According to DFT (r2SCAN), InAl2P2N [P3m1] has a density of 3.632 g/cc, an average nearest-neighbor distance ⟨d_NN⟩ of 2.168 Å, an a-axis length of 3.760 Å, a unit cell dimension c of 9.141 Å and an average distance from the N site to its 4 nearest neighbors of 2.168 Å. At the HISS level, intermetallic Zr3Rh2NiGa3 [P-62m] shows a calculated electronic band gap of 0.00 eV. At the DFT (PBEsol) level, Pd5GeP [P4/mmm] shows an elastic stiffness coefficient c33 of 260.4 GPa, an elastic stiffness coefficient c44 of 48.87 GPa, a Poisson's ratio (Voigt–Reuss–Hill average) of 0.370, a polycrystalline longitudinal sound velocity of 5.024 km/s, a transverse wave speed c_T in a polycrystalline solid of 2.284 km/s and a Debye temperature Θ_D from the average sound velocity of 313.7 K. At the EAM (force field) level, intermetallic ZrTi [P-3m1] (4 + 4 superlattice) shows a V/N of 20.7 Å3/atom. According to r2SCAN+D4, Cu2ZnSiS4 (CZSiS) [Pc] (-1.5% biaxial strain in the (001) plane) has a strain energy E_s of 4.094 meV/atom and a mean in-plane stress σ_∥ (positive = tensile) of -2.472 GPa. At the DFT (PBEsol) level, intermetallic LiTiPdGa [F-43m] shows an elastic stiffness coefficient c44 of 112.6 GPa, a Poisson's ratio (Voigt–Reuss–Hill average) of 0.275, a polycrystalline longitudinal sound velocity of 5.667 km/s, a transverse wave speed c_T in a polycrystalline solid of 3.158 km/s and a Debye temperature Θ_D from the average sound velocity of 435.6 K. At the DFT (PBEsol) level, intermetallic MnCo2 [Fd-3m] (remark: without LO-TO splitting) shows a maximum zone-center phonon frequency (no LO-TO splitting) of 440 cm^-1. According to r2SCAN+rVV10, Ta2WSnS8 (tantalum tungsten tin sulfide) [P3m1] (on the lattice of Ta2WSnSe8) (remark: without LO-TO splitting) has a maximum zone-center phonon frequency (no LO-TO splitting) of 400 cm^-1. According to DFT (r2SCAN), Nb2Se5 (niobium selenide) [C2/c] (remark: without LO-TO splitting) has a maximum zone-center phonon frequency (no LO-TO splitting) of 296 cm^-1. According to DFT (r2SCAN), intermetallic Sr2RhZn [Amm2] has a λ_e-ph of 0.230 and an electron mean free path λ (300 K) of 9.923 nm. At the DFT (r2SCAN) level, AlNb2Mo3 [Cmmm] shows a density of 8.537 g/cc, an average nearest-neighbor distance ⟨d_NN⟩ of 2.734 Å, an a-axis length of 4.418 Å, a unit-cell edge length b of 13.40 Å, a unit cell dimension c of 3.290 Å and an average distance from the Al site to its 8 nearest neighbors of 2.770 Å. At the HISS level, intermetallic Ni3Al2Bi [P-6m2] shows a density of states N(E) averaged over approximately E_F ± 0.2 eV of 0.224 states/eV per atom.